First-principles data

r²SCAN predicts that Cd3Hg2S4Te (space group Imm2) (-3% biaxial strain in the (100) plane) has a volume of 26.6 Å³/atom.
SevenNet-0 (machine-learned potential) predicts that tetragonal BaMgAu$_2$Sn (space group I-4m2) has a volume of 26.4 Å³/atom.
DFT-LDA gives tetragonal MgTiPt$_2$ (space group P4/mmm) a volume of 14.9 Å³/atom.
MACE-MPA-0 (machine-learned potential) predicts that CuTlO2 (space group R-3m) has a volume of 16.0 Å³/atom.